Formula; Space group; Functional; O K-edge linear dichroism [Mb]; BSE core-exciton binding energy of the first O K-edge peak [eV]
K4(O2)Br2; I4/mmm, #139; BSE on r2SCAN; 16.06; 3.0